MACE-MPA-0 (machine-learned potential) run on monoclinic LuBiO4 in P21/c, monoclinic finished: energy of formation = -2.21 eV per atom